Simulation summary

PBEsol on HSE06 geometries predicts that Sn on Ga's site with added F (charge 0; 5.0 Å into the amorphous InGaZnO4 from the interface; nearest its centre are F at 1.0 Å, Sn at 1.0 Å and O at 2.0 Å) in a stack of a-SiO2/a-InGaZnO4 stack (model 2) (remark: atoms' shifts narrowly missed their lab check; one small model of the interface) has an initial-state Zn 2p XPS shift produced by the defect at a single atomic site 3.5 Å from its center of 0.24 eV, an initial-state O 1s XPS shift produced by the defect at a single atomic site 3.5 Å from its center of -0.27 eV, an initial-state O 1s XPS shift produced by the defect at a single atomic site 3.6 Å from its center of -0.12 eV, an initial-state Ga 2p XPS shift produced by the defect at a single atomic site 3.7 Å from its center of -0.03 eV and an initial-state O 1s XPS shift produced by the defect at a single atomic site 3.9 Å from its center of -0.03 eV.